DFT results

At the r2SCAN level, ordered CdS0.25Se0.25Te0.5 (R-3m) (at a pressure of 1.5 GPa) shows a lowest optical phonon frequency at Γ (imaginary shown as negative) of 37.15 cm⁻¹.